DFT results

formula; space group; system; method; remark; E_form [eV]
ordered Ga0.5Al1.5BN3; #8; neutral Al_i center, vs. pure elements, 36 atoms/cell; r2SCAN meta-GGA; doubtful: it includes the strain energy of another functional's geometry; 1.85
ordered WS0.5Se1.5; #31; neutral S_i center, vs. pure elements, 24 atoms/cell; DFT-LDA; doubtful: it includes the strain energy of another functional's geometry; 1.96